orthorhombic La4N2Te3 [Pnnm, no. 58]; DFT (PBE) (remark: without LO-TO splitting); ω_max(Γ): 474 cm⁻¹
monoclinic In4AlAs2Sb3 [Cm, no. 8]; PET-OMat-S+D3(BJ) (machine-learned potential); formation enthalpy: -0.09 eV atom⁻¹